tantalum nitride in No. 225, randomly placed Ta vacancies, defect-to-lattice-site ratio 5.8:100, corresponding to 12% of the tantalum positions by DFT (PBEsol) (remark: the perfect host distorts too) → shortest distance from Ta to the nearest Ta 2.73 Å, shortest distance from Ta to the nearest N 1.85 Å, shortest distance from N to the nearest N 2.80 Å
tantalum carbide in No. 225, randomly placed Ta vacancies, defect-to-lattice-site ratio 5.8:100, corresponding to 12% of the tantalum positions by DFT (PBEsol) (remark: some light atoms bonded to each other) → shortest distance from Ta to the nearest Ta 2.98 Å, shortest distance from Ta to the nearest C 2.03 Å, shortest distance from C to the nearest C 1.31 Å
tantalum disilicide in No. 180, randomly placed Ta atoms on Si sites, defect-to-lattice-site ratio 12.2:100, corresponding to 18% of the silicon positions by DFT (PBEsol) → shortest distance from Ta to the nearest Ta 2.62 Å, shortest distance from Ta to the nearest Si 2.52 Å, shortest distance from Si to the nearest Si 2.48 Å